Simulation summary

Crystal, Space group, Method, Shear elastic modulus [GPa], Young's modulus E [GPa]
SiAs₄Te₇, "P3̄m1, trigonal", r2SCAN+D4, 25, 61
Ti₈O₉, "C2/m, monoclinic", r2SCAN meta-GGA, 100, 257
Zn7Pt(O2)8, R-3, r2SCAN meta-GGA, 62, 165
NiTh₂Si₃, "Fmmm, orthorhombic", r2SCAN meta-GGA, 85, 209
WC-type MoP, -, r2SCAN meta-GGA, 146, 362
triclinic VFeO₄, "P1̄, triclinic", r2SCAN+U, 43, 113
Bi₂NdO₄I, "P4/mmm, tetragonal", r2SCAN meta-GGA, 38, 96
AlAgP₂S₆, "C2, monoclinic", r2SCAN+D4, 20, 49